formula; symmetry; system; theory; remark; result
rhombohedral bismuth telluride; -; Zr at the Bi position (Zr_Bi); HSE; further charges may be stable; "E(+/0) - E_VBM 0.87 eV; E_CBM - E(+/0) 0.00 eV"
monoclinic PtP₂S₆; C2, #5; Br at the S position (Br_S), Wyckoff site 4c, atomic coordinates 0.24, -0.0, 0.76; DD-RSH-CAM; -; "E(+/0) - E_VBM 0.85 eV; E_CBM - E(+/0) 1.24 eV; E(0/−) - E_VBM 1.82 eV; E_CBM - E(0/−) 0.27 eV"